Computed values

According to r2SCAN+rVV10, Hf0.5Zr0.5O2:(Y,Ta) in the polar Pca2₁ phase, on 6.25% and 6.25% of cation sites respectively ((001) layer biaxially strained by 0%, one Hf14Zr14Y2Ta2O64 quasirandom cell, no configurational averaging) has an effective coordination number of Ta of 6.6, a mean bond length of Ta of 2.046 Å, an effective coordination number of O of 3.4 and a mean bond length of O of 2.135 Å.
According to r2SCAN, oxygen vacancy in amorphous mixed Ga–Zn oxide, metal ratio Ga:Zn = 1:5 (EF at CBM, ½O2 as reference state, 150-atom structure no. 6) (remark: a learned potential made the glass; not checked against measurements; corrected for the glass's own relaxation) has a formation energy at the most stable site (charge +2) of 2.33 eV.
According to rev-vdW-DF2, V4Al23 (P6_3/mmc) has a harmonic enthalpy of formation at 298 K of -0.168 eV/atom.
At the r2SCAN level, an O atom (bonded to 2 Ga and 1 Zn; 2.80 Å from the defect) at interstitial H (charge -1; as H on metal; nearest metals Zn at 1.6 Å, In at 1.9 Å, In at 3.0 Å, Zn at 3.3 Å and Zn at 3.3 Å) in amorphous In-Ga-Zn oxide (In:Ga:Zn = 2:2:1) (remark: not checked against measurements; a learned potential made the glass; usually not the lowest form at this charge; includes a lasting rearrangement of the glass; without the cell's charged background, about 0.2 eV higher per unit of positive charge; with the core hole its sign may differ) shows an initial-state O 1s binding-energy shift (relative to its element's mean in the defect-free film) of -0.49 eV and an initial-state O 1s binding-energy shift (relative to the same atom without the defect) of -0.10 eV.
According to PBEsol on r2SCAN geometries, the model's 51 O atoms bonded to four Hf in the monoclinic HfO2(001) in a stack of monoclinic HfO2(001) between Ti3AlC(001) electrodes (remark: atoms' shifts narrowly missed their lab check; one small model of the interface; the stack's own moments are left out; the shift's zero is unsure by a few tenths of an eV) has a mean initial-state O 1s binding-energy shift (relative to the mean line 3 to 5.5 Å from the metal in the monoclinic HfO2(001)) of 0.19 eV, a lowest initial-state O 1s binding-energy shift (relative to the mean line 3 to 5.5 Å from the metal in the monoclinic HfO2(001)) of -0.04 eV and a highest initial-state O 1s binding-energy shift (relative to the mean line 3 to 5.5 Å from the metal in the monoclinic HfO2(001)) of 0.37 eV.
According to B2GP-PLYP-D3(BJ)//ωB97X-D3(BJ), the gas-phase ionizing electron–W(O)H2 collision yielding O + WH2⁺ + 2e with the ion in a rearranged structure (remark: not checked against measurements) has a thermochemical threshold energy at 0 K of 16.09 eV.
At the r2SCAN level, aluminum oxide (Al2O3) (R-3c) (corundum structure, uniaxial compression along [2-1-10], all other stress components relaxed) shows a transverse strain (perpendicular to the load and to [01-10], at 12% compressive strain) of 2.9 %, a transverse strain (perpendicular to the load and to [01-10], at 13% compressive strain) of 3.5 % and a transverse strain (perpendicular to the load and to [01-10], at 14% compressive strain) of 5.0 %.
At the CCSD(T)//PBE0-D3(BJ) level, the gas-phase reaction BiH2(vinyl) → BiH + C2H4 (remark: not checked against measurements; spin-orbit coupling is treated only roughly) shows a reaction enthalpy at 298 K of -22.9 kJ/mol.
According to HSE06 band edges on the r2SCAN+rVV10 line-up, a shorted capacitor of polar (Pca21) Hf0.5Zr0.5O2 (001) between Si-ended CoSi2(001) electrodes (8 cation planes thick, ordered alloy, fluorite-type CoSi2 strained to fit the film, abrupt single-domain model, polarization counted from cubic fluorite, with 1 O removed for each outermost cation at its top interface, polarized toward the top interface) (remark: this method missed its lab check; the electrode is strained by up to 5.1%) has an electron barrier (interface that the polarization points away from) of 1.73 eV, an electron barrier (interface that the polarization points toward) of 0.83 eV, a hole barrier (interface that the polarization points away from) of 3.98 eV and a hole barrier (interface that the polarization points toward) of 4.89 eV.
At the optB88-vdW//rev-vdW-DF2 level, atomic Si on Ni(111) (remark: the same calculation in rev-vdW-DF2 missed its lab check) shows a formation energy (against SiH4(g) and H2(g)) of -0.77 eV.
According to ωB97M-V//ωB97X-D3(BJ), gaseous SnMe3(dmae) (name: (2-dimethylaminoethoxo)trimethyltin) has a change in the cation's energy on relaxing from the neutral's geometry of -1.19 eV.
At the r2SCAN on r2SCAN+rVV10 geometries level, a surface Ru atom (bonded to 9 Ru, and to F of the adsorbate; 1.2 Å below the adsorbate-free surface's top heavy atom) beside intact adsorbed BF3 on Ru(0001)-(2×2) with 0.25 ML of O in hcp sites (surface coverage 0.99 nm⁻²) shows a Bader charge of Ru (ground state) of 0.16 e and a Bader charge of Ru (with the core hole, counting its charge) of -0.13 e.
According to RPBE//r2SCAN+rVV10, the reaction O(surface) + 2 HF(g) → 2 F(surface) + H2O(g) on fluorinated bixbyite In2O3(111), 3.4 bridging F nm⁻², after 1.1 O nm⁻² were each replaced by 2 F (simulation cell with a 1.78 nm² cross-section parallel to the surface) (remark: not checked against measurements) has a mean reaction energy (from zero up to this coverage) of -0.78 eV and a mean reaction energy (from 0.6 per nm² up to this coverage) of -0.59 eV.
At the r2SCAN + T-matrix and Boltzmann transport level, the point defect Fe_Ga in hexagonal gallium nitride (defect conc. 1E20/cm3, q = +1, 4 unpaired e⁻, directional avg., excl. free-carrier scattering) (remark: this method missed its lab check on dopants that give free carriers; the defect's scattering is probably a little low; leaves out scattering by the defect's spin or reorientation; sensitive to a small gap between the defect's levels) shows a lattice thermal conductivity at 300 K (free paths limited by boundaries to 20 nm) of 17.9 W/(m K), a lattice thermal conductivity at 300 K (free paths limited by boundaries to 100 nm) of 42.0 W/(m K) and a lattice thermal conductivity at 300 K (free paths limited by boundaries to 1000 nm) of 80.6 W/(m K).
At the r2SCAN-D4//ωB97X-D3(BJ) level, the gas-phase dissociative ionization e⁻ + HNEtMe → C2H5⁺ + NHMe + 2 e⁻ (parent molecule: ethylmethylamine) shows a thermochemical threshold energy at 0 K of 11.34 eV.
At the r2SCAN level, ordered Sn-for-Si substitution (1 per 32 Si sites) in silicon (Si) (Fd-3m) (cell formula Si31Sn, SG I-43m, charge 0, tensile axis [111], other σij = 0) shows a transverse strain (along [1-10], at 1% tensile strain) of -0.2 %, a transverse strain (along [1-10], at 2.5% tensile strain) of -0.4 %, a transverse strain (along [1-10], at 5% tensile strain) of -0.7 %, a transverse strain (along [1-10], at 7.5% tensile strain) of -1.0 %, a transverse strain (along [1-10], at 10% tensile strain) of -1.2 % and a transverse strain (along [1-10], at 12.5% tensile strain) of -1.4 %.
According to ωB97M-V//PBE0-D3(BJ), the gas-phase reaction Hf(nBu)Cl3 → HfCl3 + nBu (remark: not checked against measurements) has a bond dissociation enthalpy at 298 K of 307.2 kJ/mol, a Gibbs energy of reaction at 298 K and 1 bar of 252 kJ/mol, a Gibbs energy of reaction at 500 K and 1 bar of 213 kJ/mol and a Gibbs energy of reaction at 700 K and 1 bar of 175 kJ/mol.
At the HSE06 on r2SCAN+rVV10 geometries level, tetragonal (P42/nmc) HfO2 (clamped to the polar phase's (011) plane at +2% biaxial strain, in its own lowest orientation) (remark: not checked against measurements; the tetragonal cell is distorted, and is tetragonal only on average) shows a calculated band gap of 5.95 eV.
According to HSE06-D3(BJ)//r2SCAN+rVV10, the etch step (*O)SiF3 + HF(g) + HF(g) → *OH + HF(g) + SiF4(g) (HF breaking the last Si-O back bond, with a second HF as the proton's relay; once the site has reacted with 2 HF) on amorphous SiO2 with an OH coverage of 4.1 nm⁻² (initial bond lengths at one Si site: Si–F 1.56, 1.57, 1.57 Å, Si–O 1.60 Å, cell area 1.45 nm²) (remark: r2SCAN+rVV10 missed its lab check on barriers; a better way to the gas may need less; a higher saddle may lie on the way; one patch of a glass that a learned potential made; one site of one small amorphous model; the surface is metastable, as it has a lower form) has an overall barrier (largest rise from any state to a later one, desorption included) of 0.99 eV.
At the r2SCAN+rVV10 level, SF6 on NH2/NH-covered amorphous Si3N4 (4.3 and 4.3 per nm², respectively) (0.86 intact molecules per nm²) (remark: not checked against measurements; one small patch, and a learned potential made the glass; the surface is metastable, as it has a lower form) shows an adsorption energy (negative if bound) of -0.31 eV.
According to r2SCAN+rVV10, the reaction Ge2H6(g) → GeH3* + GeH3* (dissociative adsorption; the two halves go to facing atoms of two dimer rows) at whichever two nearby dimer atoms give the lowest path (bare Ge and bare Ge) on clean Ge(001)-2×1, strained by −1.5% in its plane (2.48 nm² cell) (remark: this method missed its lab check on barriers; a lower path may exist) has an activation barrier (from the adsorbed state) of 0.55 eV, a transition-state energy (relative to the separated reactants) of -0.02 eV, a reverse barrier of 1.50 eV and an overall barrier (largest rise from any state to a later one) of 0.55 eV.
According to HSE06 (relaxed in HSE06), F on O's site in amorphous InGaZnO4 of low density (5.53 g/cm³) (mean over sites, Fermi level at the conduction band minimum, against ½F2 and ½O2) (remark: a learned potential made the glass; not checked against measurements) has a formation energy (charge +1) of -0.83 eV.
At the transition-state theory on rev-vdW-DF2//r2SCAN+rVV10 level, the reaction CHO2* → H* + CO2 at a full inhibitor layer of HCOOH (bound by HCOOH → CHO2* + ½ H2; 7.2 per nm²) on clean molybdenum (110) surface (cell footprint 1.54 nm²) (remark: r2SCAN+rVV10 missed its lab check on layers' densities and losses; a higher saddle may lie on the way) shows a Arrhenius activation energy of the forward reaction (250 °C) of 1.34 eV, a log10 of the rate constant of the forward reaction in s⁻¹ (250 °C) of 0.8 and a log10 of the reverse rate constant in s⁻¹ (250 °C) of 7.0.
According to r2SCAN, a Zn atom (bonded to 4 O; 2.42 Å from the defect) at interstitial H (charge -1; as a hydroxyl; nearest metals Zn at 2.2 Å, Zn at 2.4 Å, Zn at 2.4 Å, Ga at 2.6 Å and In at 2.9 Å) in amorphous phase of In-Ga-Zn-O with 1:1:4 cation stoichiometry (remark: not checked against measurements; a learned potential made the glass; it may ionize in a larger cell; metals trap two of the electrons, and in HSE06 such forms are almost never as stable as charge +1; without the cell's charged background, about 0.2 eV higher per unit of positive charge; with the core hole its sign may differ) has an initial-state Zn 1s binding-energy shift (relative to its element's mean in the defect-free film) of 0.18 eV and an initial-state Zn 1s binding-energy shift (relative to the same atom without the defect) of -0.26 eV.
At the PBEsol on HSE06 geometries level, a vacancy of Zr in HfZrO4 (Pc) (polar orthorhombic phase, Hf and Zr in alternate (001) planes, charge -3, spin 1/2, about C1 symmetry, nucleus: Hf with 7 O at 2.01 to 2.31 Å, 4.17 Å from the atom with the most spin) (remark: this charge is never the stable one) shows a net spin on the atom (in its Voronoi cell) of 0.008 electrons.
According to scalar-relativistic CCSD(T), the Al + Co system (two neutral atoms in free space) (lowest-energy electronic solution found, head-on encounter, energy as ECM) (remark: not checked against measurements) has a distance of closest approach (at 3 eV) of 1.571 Å, a distance of closest approach (at 10 eV) of 1.361 Å, a distance of closest approach (at 100 eV) of 0.876 Å, a distance of closest approach (at 300 eV) of 0.660 Å, a distance of closest approach (at 1000 eV) of 0.4422 Å and a distance of closest approach (at 3000 eV) of 0.2927 Å.
According to RPBE//rev-vdW-DF2, the elementary step SiH3Br* + * → SiH2Br* + H* on TaSi2(10-12) with Si termination (remark: it probably has a faster way to split) has an energy of the transition state relative to the gas-phase reactant of 1.00 eV.
According to ωB97M-V/SMD//B3LYP-D4 with no outer waters, [La(OH)4(H2O)]⁻(aq) (distorted trigonal bipyramidal, singlet) has a lowest Wiberg bond order from La to hydroxide of 0.54, a highest Wiberg bond order from La to hydroxide of 0.60 and a Wiberg bond order from La to water of 0.18.
At the RPBE//rev-vdW-DF2 level, BCl3* → BCl2* + Cl* on Rh(211) shows an activation barrier from the adsorbed reactant of 0.07 eV and an energy of the transition state relative to the gas-phase reactant of -0.56 eV.
At the CCSD(T) with measured sublimation enthalpies and rev-vdW-DF2's formation energy of the solid level, the reaction 2 Ru(chd)(CO)3(g) + Si3H8(g) → Ru2Si3(s) + 2 C6H6(g) + 6 CO(g) + 6 H2(g) (chd: 1,3-cyclohexadiene) shows a reaction enthalpy at 298 K of -0.97 eV.
At the r2SCAN+rVV10 level, a 3-atom Ta cluster on bare NiSi(010), in the setting Pnma, whose b is the shortest axis (lowest form found, including any reaction with the surface) (remark: may include a change of the surface itself; it reacts with the surface, and a lower structure may well be missing; the thin slab distorts; the surface is metastable, as it has a lower form) shows a shortest Ta-Ta distance within the cluster of 2.93 Å, a shortest distance to a surface Si atom of 2.46 Å, a net Bader charge on the cluster of 3.30 e, a net Hirshfeld spin moment on the cluster of 0.0 μB and an adhesion energy against the free cluster frozen in this shape (positive if bound) of 20.65 eV.
According to rev-vdW-DF2 on r2SCAN+rVV10 geometries, one H2O molecule in Si40O40N18C10H14 model of amorphous SiOCN with 11 at.% hydrogen (remark: not checked against measurements; the glass is a bond-switching model; for the intact gas, which may also react with the glass) has a solution energy at the lowest site (from the free gas, negative if bound, median over 5 cells) of -0.70 eV.